Within r2SCAN+rVV10, (Zn, Ti)-codoped w-AlN with Zn on 25% and Ti on 25% of cation sites (σ = 0, Al24Zn12Ti12N48 SQS (one configuration), homogeneous P reversal, wurtzite → h-BN-like → inverted wurtzite) (remark: not checked against measurements) is found to have a polarization reversal barrier of 114.5 meV per formula unit, a relative energy of the reversed state (initial state = 0, dopants not redistributed) of 6.9 meV per formula unit and a spontaneous polarization P_s (half the switched charge along c) of 124.8 μC/cm2. The reaction O-[C3H9Si]* + MoCl5 → O-MoCl4* + [C3H9Si]Cl at a full inhibitor layer of (dimethylamino)trimethylsilane (bound by SiMe3(NMe2) + H* → SiC3H9* + C2H7N; 3.4 per nm²), less one molecule per cell, on amorphous TiO2 with 4.1 OH per nm² (1.46 nm² cell, gas at 10 Pa) was studied in transition-state theory on HSE06-D3(BJ)//r2SCAN+rVV10 (remark: not checked against measurements; from a constrained structure, not a true saddle; one patch of a glass that a learned potential made; the true top may be higher; with estimated vibrations), where its Arrhenius activation energy referenced to the adsorbed state at 400 °C equals 0.14 eV, its lg(k/s⁻¹) for the reaction starting from the adsorbed state, 400 °C equals 12.2, its log10(k_rev/s⁻¹) at 400 °C equals 9.5 and its log10 of the reaction probability at 400 °C equals -0.1. a free-standing (110) film of 4 cation layers cut from rutile (P42/mnm) SnO2 (2×1 cell, with 1 NH3 taken up on each face per 43 Å² cell) was studied in r2SCAN+rVV10 (remark: not checked against measurements), where its average metal–NH3 bond length of surface μ_1-NH3 equals 2.23 Å, its average Bader charge of surface NH3 bonded to 1 cation equals 0.15 e, its average surface M–O_2c bond length equals 2.01 Å, its average net atomic charge (Bader) of surface oxygen with 2 cation neighbors equals -1.25 e, its average surface M–O_3c bond length equals 2.07 Å and its average net atomic charge (Bader) of surface oxygen with 3 cation neighbors equals -1.29 e. The reaction Hf(NMe2)4 → C8H23HfN4* + H* (by C-H scission; Hf(NMe2)4 = tetrakis(dimethylamido)hafnium) at a full inhibitor layer of (diethylamino)trimethylsilane (bound by SiMe3(NEt2) → SiC7H18N* + ½ H2; 2.0 per nm²), less one molecule per cell, on clean W(110) surface (lateral cell area 1.48 nm², under 10 Pa of gas) was studied in transition-state theory on optB88-vdW//r2SCAN+rVV10 (remark: not checked against measurements; an unconfirmed saddle; with estimated vibrations), where its Arrhenius activation energy referenced to the adsorbed state at 250 °C equals 0.26 eV, its lg(k/s⁻¹) for the reaction starting from the adsorbed state, 250 °C equals 10.6, its log10(k_rev/s⁻¹) at 250 °C equals 3.5 and its log10 of the reaction probability at 250 °C equals 0.0. monoclinic P21/c Hf0.5Zr0.5O2 with 6.25% cation-site Ba doping and 3.12% of O sites vacant for charge compensation (coherent with the (111) plane of the polar phase at -2% biaxial strain, in its own most stable orientation, one SQS supercell (Hf15Zr15Ba2O62)) was studied in r2SCAN (remark: not checked against measurements), where its calculated E_gap (counting any defect levels) equals 4.24 eV. Within r2SCAN, interstitial N in RhSi [Pnma] (most stable site, N next to 3 Si and 1 Rh) is found to have a ħω_min of the three N normal modes (frozen host) of 62 meV, an energy quantum of the second-highest of the three localised nitrogen vibrations with the host held fixed of 72 meV and an energy of the highest of the three local vibrational modes of N in a frozen host lattice of 96 meV. An O atom (bonded to 1 In and 3 Zn; 2.95 Å from the defect) at an O vacancy holding one H (charge +1; as H on metal; the missing O was bonded to 2 Ga and 1 Zn; nearest metals Ga at 1.8 Å, Zn at 2.0 Å, Ga at 2.8 Å, Zn at 3.2 Å and In at 3.3 Å) in amorphous InGaZnO4 was studied in LAK on r2SCAN geometries (remark: such values missed their lab check; a learned potential made the glass; the sign means little, as η is near 1), where its oxygen-17 quadrupolar coupling C_Q equals 1.97 MHz. The reaction O-H* + Ru(tmm)(CO)3 → O-Ru(CO)3(tmm·H)* (Ru(tmm)(CO)3 = tricarbonyl(trimethylenemethane)ruthenium) at a full inhibitor layer of acetylacetone (enol) (bound by Hacac + OH* → C5H7O2* + H2O; 3.3 per nm²), less one molecule per cell, on a-HfO2 with an OH site density of 6.7 sites/nm² (lateral cell area: 1.19 nm²) was studied in optB88-vdW//r2SCAN+rVV10 (remark: not checked against measurements; a higher saddle may lie on the way; an unconfirmed saddle; one patch of a glass that a learned potential made), where its TS energy relative to separated reactants equals 1.17 eV, its activation energy E_a referenced to the adsorbed state equals 1.83 eV and its shift of the transition-state energy by the inhibitor, inhibited less uninhibited surface, each at its best site equals 0.91 eV. Within LDA + Landauer transport, the Mn-doped (11-23)[1-100] symmetric tilt grain boundary in hcp Ru (substitutional (Ru replaced), solute loading 1.21 atoms per nm²) (remark: the same calculation in r2SCAN missed its lab check on pure metals' clean boundaries; what a magnetic solute adds depends strongly on the functional; may not be converged) is found to have a spin-resolved specific resistance (spin up) of 1.28 fΩ m² and a spin-down RA product of 1.29 fΩ m². Within RPBE//rev-vdW-DF2, the reaction Ru(EtCp)2* → Ru(EtCp)* + (EtCp)* on Ru/Si-terminated CsCl-type RuSi(110) (remark: this method puts whole depositions too far uphill) is found to have a reaction energy E_rxn, non-interacting separate adsorbates of 0.08 eV. 3-atom Rh cluster on the Mo(110) surface (lowest in energy among the flat-lying isomers) was studied in r2SCAN+rVV10, where its shortest Rh-Rh bond length in the cluster equals 2.78 Å, its d_min(Mo_surf) equals 2.41 Å, its Bader charge transfer from the cluster to the support (positive when the cluster loses electrons) equals -1.81 e, its Hirshfeld-partitioned net spin moment on the supported cluster equals 0.0 Bohr magnetons and its cluster/support interaction energy with the isolated cluster kept at its adsorbed geometry (positive for attraction) equals 15.21 eV. the gas-phase reaction Cu(acac)(SMe2) → Cu(acac) + Me2S (acac: acetylacetonato) was studied in a collision-limit estimate on r2SCAN-D4//PBE0-D3(BJ) (remark: not checked against measurements), where its common logarithm of an upper bound on the high-pressure-limit rate constant in s⁻¹ at 200 °C equals 1.2, its common logarithm of an upper bound on the high-pressure-limit rate constant in s⁻¹ at 300 °C equals 4.1 and its common logarithm of an upper bound on the high-pressure-limit rate constant in s⁻¹ at 400 °C equals 6.2.